DFT results

PBE predicts that PtSi in P63mc has a bulk modulus of 101 GPa.